Q: What does r2SCAN give for SrAgO2 [C2/m] (+2.4% uniaxial strain along [001])?
A: The minimum optical phonon frequency ω_min at the Γ point (imaginary modes negative) is 65.70 cm-1.